DFT-r2SCAN run on YIr3B in Pm-3m finished: spectral width of the hyperbolic region = 0.00 eV, metric chroma (C*) = 7, lightness index L* = 74, color coordinate a* = -3, CIE b* = -6, lowest plasma energy ħω_p over all polarisations = 4.04 eV
DFT-r2SCAN run on SbP in R3m finished: spectral width of the hyperbolic region = 0.00 eV, metric chroma (C*) = 3, lightness index L* = 82, color coordinate a* = 1, CIE b* = -3, lowest plasma energy ħω_p over all polarisations = 1.92 eV